DFT results

r2SCAN gives near-interface N_O plus F in an a-Al₂O₃/a-InGaZnO₄ stack (0.2 Å into the amorphous InGaZnO4 from interface 1) (remark: one site in one model; includes a wider rearrangement of the stack; its depth differs with its charge; not checked against measurements) a fluorine binding energy with respect to interstitial F 6.3 Å into amorphous InGaZnO₄ (positive = bound), Fermi level at the valence-band maximum of amorphous InGaZnO₄ of 1.42 eV and a binding energy of F relative to interstitial F at 6.3 Å into the amorphous InGaZnO₄, positive for bound, E_F at the a-InGaZnO₄ midgap of 1.42 eV.